Simulation summary

1. YRhB4 (Pbam): r2SCAN meta-GGA vibrational contribution to the free energy at 50 K 84 meV atom⁻¹, vibrational contribution to the free energy at 100 K 83 meV atom⁻¹, vibrational contribution to the free energy at 200 K 77 meV atom⁻¹, vibrational contribution to the free energy at 298 K 65 meV atom⁻¹, vibrational contribution to the free energy at 600 K -5 meV atom⁻¹, vibrational contribution to the free energy at 1000 K -149 meV atom⁻¹
2. Ti2GaN (P63/mmc): r2SCAN meta-GGA mean linear thermal expansivity at 100 K 3.7 10⁻⁶/K, mean linear thermal expansivity at 200 K 6.7 10⁻⁶/K, mean linear thermal expansivity at room temperature 8.0 10⁻⁶/K, mean linear thermal expansivity at 400 K 8.7 10⁻⁶/K, mean linear thermal expansivity at 500 K 9.1 10⁻⁶/K, mean linear thermal expansivity at 700 K 9.5 10⁻⁶/K
3. MnP-type RhAs: r2SCAN meta-GGA resistivity temperature coefficient α at room temperature 0.36 % per K, electrical resistivity at 77 K 9.1 μΩ·cm, lowest 8 nm nanowire resistivity among the three axes at room temperature 58 μΩ·cm, current-weighted average electron MFP ⟨ℓ⟩ at room temperature 4.4 nm, Drude lifetime τ$_{D}$ at room temperature 9.0 fs, carrier thermal conductivity at room temperature according to the Wiedemann–Franz law 13 W/(m·K)
4. ZnWO$_{4}$ (No. 15), at T = 600 K: r2SCAN+rVV10 frequency ω at which the normalized cumulative κ$_{L}$ reaches 50% 55 cm⁻¹, frequency ω at which the normalized cumulative κ$_{L}$ reaches 90% 299 cm⁻¹
5. γ-Y$_{2}$Si$_{2}$O$_{7}$, n-type carriers: HSE06 + spin-orbit coupling 600 K Seebeck coefficient when doped to 1e+18 carriers per cubic centimeter -499 uV/K, 600 K Seebeck coefficient when doped to 1e+19 carriers per cubic centimeter -303 uV/K, 600 K Seebeck coefficient when doped to 1e+20 carriers per cubic centimeter -129 uV/K, 600 K Seebeck coefficient when doped to 1e+21 carriers per cubic centimeter -41 uV/K
6. Mg2ZnBN3 (P63/mmc), at 600 K: r2SCAN meta-GGA frequency ω at which the normalized cumulative κ$_{L}$ of 100 nm grains reaches 50% 166 cm⁻¹, frequency ω at which the normalized cumulative κ$_{L}$ of 100 nm grains reaches 90% 299 cm⁻¹
7. Cu$_{2}$ZnSnSeS$_{3}$ (No. 1), positive charge carriers (holes): r2SCAN + spin-orbit coupling (remark: The undoped crystal's own electrons and holes change the coefficient by 10 μV/K or more up to 10¹⁹ per cm³ at 600 K and up to 10¹⁹ at 900 K, and the second set's often at heavier doping and lower temperature too. Those values, of which some even have their sign reversed, hang on the gap, and on giving electrons and holes the same relaxation time. r2SCAN usually makes a gap too narrow. HSE06 gives these bands a gap of 1.16 eV) 900 K Seebeck coefficient when doped to 1e+18 carriers per cubic centimeter -111 uV/K, 900 K Seebeck coefficient when doped to 1e+19 carriers per cubic centimeter 161 uV/K, 900 K Seebeck coefficient when doped to 1e+20 carriers per cubic centimeter 340 uV/K, 900 K Seebeck coefficient when doped to 1e+21 carriers per cubic centimeter 170 uV/K
8. La2IrO5 (I4/m): r2SCAN meta-GGA (remark: has imaginary modes) phonon ω$_{min}$ (imaginary modes negative) -15 cm⁻¹
9. CaYAgSe$_{3}$ (No. 11): r2SCAN + spin-orbit coupling (remark: The undoped crystal's own electrons and holes change the coefficient by 10 μV/K or more up to 10¹⁸ per cm³ at 900 K, and the second set's often at heavier doping and lower temperature too. Those values hang on the gap, and on giving electrons and holes the same relaxation time. r2SCAN usually makes a gap too narrow. HSE06 gives these bands a gap of 1.52 eV) intrinsic σ/τ along the most conductive axis at 600 K 0.00030 ×10¹⁸ per Ω m s, intrinsic σ/τ along the most conductive axis at 900 K 0.017 ×10¹⁸ per Ω m s, undoped σ/τ along the second-best conducting axis at 600 K 0.00018 ×10¹⁸ per Ω m s, undoped σ/τ along the second-best conducting axis at 900 K 0.010 ×10¹⁸ per Ω m s, undoped electrical conductivity over relaxation time along the third principal axis at 600 K 2.8e-05 ×10¹⁸ per Ω m s, undoped electrical conductivity over relaxation time along the third principal axis at 900 K 0.0014 ×10¹⁸ per Ω m s
10. Sc$_{2}$VMoO$_{6}$ (No. 146): r2SCAN+U (remark: without LO-TO splitting) highest phonon wavenumber at q = 0 (without LO–TO splitting) 649 cm⁻¹
11. Ag2Ga2SeS3 (C2): r2SCAN meta-GGA one-dimensional r.m.s. amplitude of vibration of silver atoms at 0 K 0.055 Å, one-dimensional r.m.s. amplitude of vibration of gallium atoms at 0 K 0.045 Å, one-dimensional r.m.s. amplitude of vibration of selenium atoms at 0 K 0.045 Å, one-dimensional r.m.s. amplitude of vibration of sulfur atoms at 0 K 0.053 Å
12. CaY$_{2}$Te$_{4}$ (No. 74): r2SCAN+rVV10 one-dimensional r.m.s. amplitude of vibration of calcium atoms at 298 K 0.109 Å, one-dimensional r.m.s. amplitude of vibration of yttrium atoms at 298 K 0.103 Å, one-dimensional r.m.s. amplitude of vibration of tellurium atoms at 298 K 0.104 Å